Task: estimate the r2SCAN result for N3WY (010) (Cc, #9).
Answer: ionization potential 5.75 eV

Task: estimate the r2SCAN+D4 result for the (001) surface plane of yttrium chloride (YCl3) (C2/m, #12).
Answer: ionization potential 8.59 eV

Task: estimate the r2SCAN+rVV10 result for the (0001) surface plane of hafnium nitride chloride (HfNCl) (R-3m, #166).
Answer: ionization potential 6.86 eV

Q: What does r2SCAN give for the (100) surface of MgMo6S8 (P-1)?
A: The ionization potential is 5.39 eV.

Task: estimate the r2SCAN+rVV10 result for B6O12Tl2Zr (0001) (R-3, #148).
Answer: ionization potential 6.05 eV

Task: estimate the r2SCAN+rVV10 result for the (100) surface of LaBSe3 (Pna21).
Answer: ionization potential 5.46 eV

Q: What does optB86b-vdW give for the (100) surface of beta-PbO (Pbcm)?
A: The ionization potential is 4.90 eV.

Q: What does r2SCAN+rVV10 give for AlNaS5Zn3 (010) (Pmn2_1, #31)?
A: The ionization potential is 3.94 eV.

Task: estimate the r2SCAN+rVV10 result for Ba2ClCuO2 (10-14) (R-3m, #166).
Answer: ionization potential 3.46 eV

Q: What does r2SCAN+rVV10 give for B6Cs2O12Pb (0001) (R-3c, #167)?
A: The ionization potential is 5.73 eV.

Task: estimate the r2SCAN+rVV10 result for the (100) surface plane of niobium oxytrichloride (NbOCl3) (C2/c, #15).
Answer: ionization potential 7.84 eV

Task: estimate the r2SCAN+rVV10 result for BCs3N2 (100) (I4/mmm, #139).
Answer: ionization potential 1.32 eV

Task: estimate the r2SCAN+rVV10 result for Ce2N2Po (001) (C2/m, #12).
Answer: ionization potential 4.39 eV

Q: What does r2SCAN+rVV10 give for H6Mg2Ru (111) (Fm-3m, #225)?
A: The ionization potential is 5.61 eV.

Q: What does r2SCAN+rVV10 give for BaHNaTe (11-20) (P-6m2, #187)?
A: The ionization potential is 4.70 eV.

Q: What does r2SCAN give for the (11-20) surface plane of barium hexafluorostannate (BaSnF6) (R-3m, #166)?
A: The ionization potential is 9.63 eV.

Q: What does r2SCAN+rVV10 give for Br2F6Na3Ta (01-12) (P-3, #147)?
A: The ionization potential is 7.22 eV.

Task: estimate the r2SCAN+rVV10 result for Cl8IrPt (001) (C222, #21).
Answer: ionization potential 7.37 eV

Task: estimate the r2SCAN+rVV10 result for CeHP (10-10) (P6_3/mmc, #194).
Answer: ionization potential 4.49 eV

Task: estimate the r2SCAN+rVV10 result for the (100) surface plane of thallium fluoride (TlF) (Pbcm, #57).
Answer: ionization potential 5.88 eV

Q: What does r2SCAN+rVV10 give for Bi2F3N (112) (P-4m2, #115)?
A: The ionization potential is 4.84 eV.

Q: What does r2SCAN+rVV10 give for the (0001) surface plane of boron nitride (BN) (P6_3/mmc, #194)?
A: The ionization potential is 5.77 eV.

Task: estimate the r2SCAN+rVV10 result for the (0001) surface plane of tin disulfide (SnS2) (P6_3/mmc, #194).
Answer: ionization potential 7.10 eV
Experimentally, SnS2 (P-3m1) has an ionisation energy of 6.44 eV (single crystal, 300 K, slight surface contamination, possible band bending, XPS).

Task: estimate the r2SCAN+rVV10 result for S3SnSr (001) (Pnma, #62).
Answer: ionization potential 6.60 eV

Task: estimate the r2SCAN+rVV10 result for HKSSi (101) (Pnma, #62).
Answer: ionization potential 3.19 eV

Q: What does r2SCAN+rVV10 give for HfS6Sn2 (0001) (P-3m1, #164)?
A: The ionization potential is 6.81 eV.

Q: What does r2SCAN+rVV10 give for the (10-1) surface of Rb2Cd2O3 (P21/c)?
A: The ionization potential is 3.97 eV.

Q: What does r2SCAN+rVV10 give for the (001) surface of Li8HgCd3Cl16 (C2/m)?
A: The ionization potential is 7.89 eV.

Task: estimate the r2SCAN+rVV10 result for AsKZn (001) (P4/nmm, #129).
Answer: ionization potential 1.61 eV

Q: What does r2SCAN+rVV10 give for marcasite-type nickel diselenide (101) (Pnnm, #58)?
A: The ionization potential is 4.93 eV.

Task: estimate the r2SCAN+rVV10 result for monoclinic GaInO3 (100).
Answer: ionization potential 6.96 eV

Task: estimate the r2SCAN result for the (001) surface of PtRhO2N (P21/c).
Answer: ionization potential 5.33 eV